{"compound": "rhombohedral perovskite lanthanum aluminate", "system": "silicon-magnesium pair (Si_Al–Mg_Al), in its lowest form at each charge", "method": "HSEsol", "remark": "rough, as the host's stress is far from linear; not checked against measurements", "rate of change with pressure of ET − EV for the (+2/+1) level [meV/GPa]": -8, "pressure derivative of the (+2/+1) level depth below the conduction-band minimum [meV/GPa]": -3}